Calculated properties

According to rev-vdW-DF2, Pt(cyclo[CCHCHCHCH]) adsorbed on Pt(111) (remark: an adsorbate's ring lies on the surface, and has nearly left its metal) has a minimum Pt(ads)-Pt(surf) bond distance of 2.58 angstrom, a smallest bond length between C of the adsorbate and Pt of the surface of 2.13 angstrom, a Pt–C bond length in the adsorbate of 1.93 angstrom and a longest C-C bond length in the adsorbate of 1.51 angstrom.